First-principles data

When GeBi2Te4 (R-3m) (at 8 GPa) is calculated with HSE06, the calculated VBM–CBM gap is 0.51 eV. Experiment gives GeBi2Te4 (trigonal, R-3m) at ambient pressure a band gap of 0.19 eV.
We ran PBE+D3(BJ) on trigonal Ga4TeSeS2 (P3m1, no. 156) and found that its effective mass of electrons is 0.13 m₀.
We ran LAK on monoclinic Mn3SSe2 (C2/m, no. 12) (remark: doubtful: it includes the strain energy of another functional's geometry) and found that its ΔE_f is -0.92 eV/atom.
When orthorhombic Ca3Ni3In (Pnma, no. 62) is calculated with PBE, the average volume per atom is 21.3 Å³ per atom.
When hexagonal Na6GeS (P-6m2, no. 187) (1 GPa) is calculated with PBEsol, the mean density of states in a window of roughly ±0.2 eV centred on E_F is 0.269 states/eV per atom.
We ran mBJ on tetragonal SnZnO2 (P4mm, no. 99) (0.5 GPa) (remark: doubtful) and found that its direction-averaged hole mass m_h (harmonic mean) is 1.015 m₀.
We ran LDA on tetragonal Ni6SbSe2 (I4mm, no. 107) and found that its mean density of states in a window of roughly ±0.2 eV centred on E_F is 0.775 states/eV per atom.
We ran PET-MAD-S 1.6 (machine-learned potential) on orthorhombic Ti2SiGe (Pmma, no. 51) (remark: doubtful: it relaxed to a cell whose proportions differ from the given one's by over 8%) and found that its average volume per atom is 17.0 Å³ per atom.